| Compound | Space group | Case | Method | Surface energy γ [J/m^2] |
|---|---|---|---|---|
| Ba$_2$BiInS$_5$ | Cmc2$_1$ | (112) surface | DFT (r2SCAN) | 0.56 |
| MoCo$_3$ | P$\bar{6}$m2 | (10$\bar{1}$2) surface | DFT (r2SCAN) | 2.17 |
| lead tetraborate (PbB$_4$O$_7$) | Pmn2$_1$ | (110) surface | DFT (r2SCAN) | 0.83 |
| CsCl-type SmRh | - | (211) surface | DFT (r2SCAN) | 1.23 |